DFT results

formula	space group	system	method	calculated minimum vertical band gap [eV]
RbKLa2S4	C2/m	on the lattice of RbKHo2S4	HSE06	3.290
InGa3Se2S2	P3m1	-	GW (G0W0@PBE)	1.853